When Mn3P [I-4] is calculated with GGA-PBEsol, the density of states N(E) averaged over approximately E_F ± 0.4 eV is 1.166 states/eV per atom, the spin polarization around the Fermi energy is -1.55 % and the largest local magnetic moment (spin contribution) is 0.791 μB.